At the PBEsol level, Si: the Si(001) surface with 2 B, 1 P and 2 H added, and 2 Si removed, structure cbb449 shows an energy difference ΔE with respect to the starting configuration of 0.45 eV.